RuMg3O6 [#148] / DFT (r2SCAN) / formation energy per atom -2.12 eV atom⁻¹
InSbSe3 [Pnma] / DD-RSH-CAM with spin-orbit coupling / theoretical excess of the smallest direct bandgap over the fundamental bandgap at the DD-RSH-CAM level 0.15 eV
InVO4 [Cmcm] / an optimally tuned hybrid with spin-orbit coupling / theoretical band-gap energy 5.34 eV
Ta2Ba4O9 [#176] / DFT (r2SCAN) / self-trapped hole level depth 2.38 eV / self-trapping energy for holes 0.88 eV / O-centered hole polaron level depth 2.38 eV